Ba₂TiMoO₆ in I4/mmm, neutral interstitial B (Bᵢ), supercell of 30 atoms | DFT-PBEsol | density of states within about 0.4 eV of the Fermi energy 0.405 states/eV per atom